[PBEsol ΔSCF on r2SCAN geometries] monoclinic ZrO2 (space group P21/c), interstitial Zr, charge +4, atom: Zr with 7 O at 1.98 to 2.47 Å and 1 Zr at 2.69 Å, part of the defect (remark: such values missed their lab check, which had only other elements): Zr 3d core-level binding energy shift from the defect-free crystal = 0.33 eV
[r2SCAN ΔSCF on HSE06 geometries] a-ZrO2 on a-Al2O3, Zr atom (bonded to 7 O at 2.05 to 2.39 Å; 4.7 Å into the amorphous ZrO2 from the interface) in a stack (remark: atoms' shifts narrowly missed their lab check; one small model of the interface): Zr 3d XPS peak shift towards higher binding energy from the average position inside the amorphous ZrO2 = 0.18 eV
[HSE06 ΔSCF on r2SCAN geometries] alpha-quartz SiO2, Zr–C defect pair (Zr_Si–C_O), charge +2, atom: Zr with 5 O at 1.88 to 2.57 Å and 1 C at 2.24 Å, part of the defect (remark: such values missed their lab check, which had only other elements): ΔE_B(Zr 3d) relative to Zr_Si (q = 0) = 2.21 eV
[PBEsol ΔSCF on r2SCAN geometries] HfZrO4 (space group Pc), vacancy–C defect pair (v_O–C_O), polar orthorhombic phase, Hf and Zr in alternate (001) planes, charge -2, on the O site with 2 Hf at 2.13 to 2.25 Å and 2 Zr at 2.13 to 2.26 Å and the O site with 2 Hf at 2.12 to 2.24 Å and 2 Zr at 2.15 to 2.26 Å, atom: Zr with 1 C at 2.10 Å and 5 O at 2.12 to 2.27 Å, 2.1 Å from the defect (remark: such values missed their lab check, which had only other elements): Zr 3d core-level binding energy shift from the defect-free crystal = -2.00 eV
[HSE06 ΔSCF] o-Hf0.5Zr0.5O2(100) on a-SiO2, Zr atom (bonded to 1 H at 1.97 Å and 7 O at 2.03 to 2.38 Å; bonded to the added H; 1.0 Å into the orthorhombic Hf0.5Zr0.5O2 from the interface) at interstitial H (charge -1; 1.1 Å into the orthorhombic Hf0.5Zr0.5O2 from the interface) in a stack (remark: atoms' shifts narrowly missed their lab check; one small model of the interface; the alloy is an ordered stand-in): E_B(Zr 3d, with defect) − E_B(Zr 3d, same atom without defect) = -0.74 eV
[HSE06 ΔSCF on r2SCAN geometries] monoclinic HfO2, H–Zr defect pair (H_i–Zr_Hf), charge -1, atom: Zr with 1 H at 1.98 Å and 7 O at 2.07 to 2.35 Å, part of the defect (remark: such values missed their lab check, which had only other elements): ΔE_B(Zr 3d) relative to Zr_Hf (q = 0) = -0.68 eV
[PBEsol ΔSCF on r2SCAN geometries] (010)-oriented monoclinic ZrO2 between two (001)-oriented TiN electrodes with O added at an areal density of 5.5 nm⁻², Zr atom (bonded to 7 O at 2.09 to 2.39 Å; 2.3 Å from the defect's centre; 3.1 Å into the monoclinic ZrO2(010) from the electrode's outer plane) at an O vacancy (2.0 Å into the monoclinic ZrO2(010) from the electrode's outer plane) in a stack (remark: atoms' shifts narrowly missed their lab check; one small model of the interface; includes a wider rearrangement of the stack; atoms move off their sites; the defect has rebonded away from its first site; a final state screened by an electron from the metal, up to 1 eV under the poorly screened one; the shift's zero is unsure by a few tenths of an eV): ΔE_B(Zr 3d) with respect to the mean E_B 3 to 5.5 Å from the metal in monoclinic ZrO2(010) without the defect = 0.12 eV, initial-state component of the Zr 3d CLS vs. the mean line in pristine m-ZrO2(010) at 3–5.5 Å from the metal = 0.34 eV, screening part of the Zr 3d XPS chemical shift, measured from the mean line position 3–5.5 Å away from the metal in (010)-oriented monoclinic ZrO2 with the defect absent = -0.22 eV
[r2SCAN ΔSCF] orthorhombic Hf0.5Zr0.5O2 sandwiched between W(001) electrodes with 6.0 additional O atoms/nm², Zr atom (bonded to 7 O at 2.08 to 2.25 Å and 1 H at 2.38 Å; bonded to the added H; 2.7 Å into the orthorhombic Hf0.5Zr0.5O2 from the electrode's outer plane that the polarization points towards) at interstitial H (0.4 Å outside the electrode's outer plane that the polarization points towards) in a stack (remark: atoms' shifts narrowly missed their lab check; one small model of the interface; the stack has a lower, rebuilt form; without the defect, a final state screened by an electron from the metal, up to 1 eV under the poorly screened one; a final state screened by an electron from the metal, up to 1 eV under the poorly screened one): E_B(Zr 3d, with defect) − E_B(Zr 3d, same atom without defect) = 0.27 eV